DFT results

| compound | space group | method | energy of formation [eV/atom] |
|---|---|---|---|
| GaInSb4 | Cm | r²SCAN+rVV10 | -0.11 |